1. SnCa3Br8 (R-3m): r²SCAN + spin-orbit coupling valence-band spin splitting 0.00 meV, valence-band spin-splitting constant 0.00 eV Å, CB spin splitting 0.00 meV, spin-splitting coefficient α_CB 0.00 eV Å